Calculated properties

With r2SCAN+rVV10, we obtain for Ba4Si2Te5Se3 in P1 a heat of formation of -1.46 eV/atom.
Calculations on ZrTi2Pt4Sb4 in I-42m with DFT (r2SCAN) yield a heat of formation of -0.91 eV/atom.
With DFT (r2SCAN), we obtain for antiperovskite trisodium oxybromide a heat of formation of -1.56 eV/atom.
With DFT (r2SCAN), we obtain for Ti2Pd9Cu in P4/mmm a heat of formation of -0.48 eV/atom.
Calculations on Ag3PuBr2F6 in C2/m with DFT (r2SCAN) yield a heat of formation of -2.05 eV/atom.
With DFT (r2SCAN), we obtain for CuAsSe in Pbcn a heat of formation of -0.17 eV/atom.
Calculations on Ba3InAlSn2 in Imm2 with DFT (r2SCAN) yield a heat of formation of -0.69 eV/atom.
Calculations on Pr3Au3Bi4 in I-43d with r2SCAN+rVV10 yield a heat of formation of -0.87 eV/atom.
With r2SCAN+rVV10, we obtain for C17H15BrN2O3 in P-1 a heat of formation of -0.12 eV/atom.
Calculations on TiCoCu in I4mm with DFT (r2SCAN) yield a heat of formation of -0.17 eV/atom.
Calculations on Sr2NiO3F in I4mm with r2SCAN+U yield a heat of formation of -2.61 eV/atom.
With DFT (r2SCAN), we obtain for BaCa2ZnO4 in Cmcm a heat of formation of -2.72 eV/atom.